- amorphous Si3N4 with 4.3 NH2 and 4.3 NH per nm², tetrakis(dimethylamido)hafnium adsorbed on a full inhibitor layer of acetic acid (bound by AcOH + NH2* → C2H3O2* + NH3; 4.3 per nm²), less one molecule per cell,, 1.16 nm² cell: transition-state theory on ωB97M-V//r2SCAN+rVV10 (remark: not checked against measurements; one patch of a glass that a learned potential made; the slab has a lower form; with estimated vibrations) Arrhenius desorption activation energy of the intact molecule at 250 °C 1.21 eV, base-10 logarithm of the rate constant for desorption of the intact molecule in s⁻¹ at 150 °C 7.4, base-10 logarithm of the rate constant for desorption of the intact molecule in s⁻¹ at 250 °C 10.2, base-10 logarithm of the rate constant for desorption of the intact molecule in s⁻¹ at 350 °C 12.1
- bare W(110) slab, tetrakis(dimethylamido)hafnium adsorbed on a full inhibitor layer of butanethiol (bound by BuSH → C4H9* + S* + ½ H2; 2.7 per nm²), A = 1.48 nm² per cell: transition-state theory on rev-vdW-DF2//r2SCAN+rVV10 (remark: not checked against measurements; with estimated vibrations) Arrhenius desorption activation energy of the intact molecule at 250 °C 0.66 eV, base-10 logarithm of the rate constant for desorption of the intact molecule in s⁻¹ at 150 °C 11.2, base-10 logarithm of the rate constant for desorption of the intact molecule in s⁻¹ at 250 °C 12.7
- bare Cu(111) slab, H2O adsorbed on a full inhibitor layer of benzotriazole (bound by benzotriazole → C6H4N3* + ½ H2; 4.7 per nm²), A = 1.48 nm² per cell: transition-state theory on r2SCAN+rVV10 (remark: this method missed its lab check on layers' densities and losses; includes a rearrangement of the surface) Arrhenius desorption activation energy of the intact molecule at 250 °C 0.45 eV, lg(A/s⁻¹) for desorption of the undissociated molecule, T = 250 °C 17.0, base-10 logarithm of the rate constant for desorption of the intact molecule in s⁻¹ at 150 °C 11.6, base-10 logarithm of the rate constant for desorption of the intact molecule in s⁻¹ at 250 °C 12.7
- bare Ru(0001) slab, bis(ethylcyclopentadienyl)ruthenium adsorbed on a full inhibitor layer of methanesulfonic acid (bound by MeSO3H → CH3SO3* + ½ H2; 5.7 per nm²), less one molecule per cell,, A = 1.57 nm² per cell: transition-state theory on r2SCAN+rVV10 (remark: not checked against measurements; with estimated vibrations) Arrhenius desorption activation energy of the intact molecule at 250 °C 0.75 eV, lg(A/s⁻¹) for desorption of the undissociated molecule, T = 250 °C 18.2, base-10 logarithm of the rate constant for desorption of the intact molecule in s⁻¹ at 150 °C 9.3, base-10 logarithm of the rate constant for desorption of the intact molecule in s⁻¹ at 250 °C 11.0, base-10 logarithm of the rate constant for desorption of the intact molecule in s⁻¹ at 350 °C 12.2